Simulation summary

## Cu6TaNbS8 in P-4m2, #115
r2SCAN+SOC results
undoped conductivity σ divided by scattering time τ at 900 K: 0.00010 ×10¹⁸ per Ω m s